First-principles data

HSE06 predicts that trigonal BaPb2Te3 (P-3m1, #164) has an E_form of -0.97 eV atom⁻¹.
PBEsol predicts that trigonal CdSb2O6 (P-31m, #162) has an E_form of -1.47 eV atom⁻¹.
vdW-DF2 predicts that monoclinic Hg2Pt2Ga (C2/c, #15) (remark: doubtful: it includes the strain energy of another functional's geometry) has an E_form of 0.07 eV atom⁻¹.
rMS-RPBEl predicts that monoclinic RhTeBr (C2/m, #12) (remark: doubtful: it includes the strain energy of another functional's geometry) has an E_form of -0.41 eV atom⁻¹.
HSE06 gives monoclinic ordered Ag4Al1.5Ga1.5 (Pm, #6) (ordered Pm structure with 58% unlike-atom pairs) (remark: doubtful: it includes the strain energy of another functional's geometry) an E_form of -0.01 eV atom⁻¹.
revTPSS predicts that trigonal ordered In0.25Al0.75As0.5Sb0.5 (P3m1, #156) (remark: doubtful: it includes the strain energy of another functional's geometry) has an E_form of -0.17 eV atom⁻¹.
AM05 gives NiAuPd3Al (P-6m2) (remark: doubtful: it includes the strain energy of another functional's geometry) an E_form of -0.24 eV atom⁻¹.
PET-OMat-S (machine-learned potential) predicts that VCu8 (I4/mmm) has an E_form of 0.10 eV atom⁻¹.
PBEsol gives cubic Zn4As (Pm-3m, #221) an E_form of 0.57 eV atom⁻¹.
r2SCAN gives tetragonal ordered Cs0.5Li1.5S (P-4m2, #115) an E_form of -1.08 eV atom⁻¹.
SevenNet-0 (machine-learned potential) gives hexagonal NdRh6Ge4 (P-6m2, #187) an E_form of -0.77 eV atom⁻¹.
mBEEF predicts that Mg4FeSTe4 (I-4) (remark: doubtful: it includes the strain energy of another functional's geometry) has an E_form of -0.90 eV atom⁻¹.
HSE06 predicts that InPbSb (P63mc) (remark: doubtful: it includes the strain energy of another functional's geometry) has an E_form of -0.01 eV atom⁻¹.
PBEsol predicts that tetragonal Au2In4Sb (I4mm, #107) has an E_form of -0.04 eV atom⁻¹.
BEEF-vdW predicts that trigonal Co3Ni5Sn4 (P3m1, #156) (remark: doubtful: it includes the strain energy of another functional's geometry) has an E_form of -0.03 eV atom⁻¹.
r2SCAN predicts that tetragonal BaMgAg2Al (I-4m2, #119) has an E_form of -0.22 eV atom⁻¹.